DFT results

According to r2SCAN, LuO7ScSi2 (space group #5) (remark: without LO-TO splitting) has a highest-frequency Γ mode without LO–TO splitting of 1107 cm^-1. According to PBEsol, ordered InAs0.8Sb0.2 (space group #82) ([001], [110] shear strain component = +3.6%) (remark: without LO-TO splitting) has a highest-frequency Γ mode without LO–TO splitting of 218 cm^-1. At the PBEsol level, ordered MgSe0.25Te0.75 (space group #160) (remark: without LO-TO splitting) shows a highest-frequency Γ mode without LO–TO splitting of 302 cm^-1. At the r2SCAN level, AsGaInP (space group #160) (-1.5% (0001) biaxial strain) (remark: without LO-TO splitting) shows a highest-frequency Γ mode without LO–TO splitting of 363 cm^-1. According to HSE06, AuNi2Pb (space group #123) (remark: without LO-TO splitting) has a highest-frequency Γ mode without LO–TO splitting of 187 cm^-1. At the r2SCAN level, InScCu2O2Te2 (space group P4mm) (remark: without LO-TO splitting) shows a highest-frequency Γ mode without LO–TO splitting of 498 cm^-1. At the r2SCAN level, FI3Na2V (space group #71) (remark: without LO-TO splitting) shows a highest-frequency Γ mode without LO–TO splitting of 414 cm^-1. At the PBEsol level, BaCaO4Sr2 (space group #65) (-1.6% (001) biaxial strain) (remark: without LO-TO splitting) shows a highest-frequency Γ mode without LO–TO splitting of 436 cm^-1.